First-principles data

[r²SCAN] orthorhombic Mg5Zn6 in Cmmm, #65: intermediate principal plasma energy normalized to the largest = 0.99, solar absorptivity of a planar surface = 20 %, daylight transmittance at a film thickness of 10 nm = 10.8 %, plasmonic figure of merit −ε′/ε″ at 555 nm = 1.11, 555 nm reflectivity = 81 %, difference in %R between polarizations (λ = 555 nm) = 4 points
[r²SCAN] Zr5N2 in C2/c: formation energy per atom = -1.2 eV per atom
[r²SCAN] (11-20) trigonal Cr2GaMn3 surface in P-3m1, #164: work function Φ = 4.4 eV
[r2SCAN+rVV10] Li2HgGeO4 in I-42m: volume per atom = 12 Å³/atom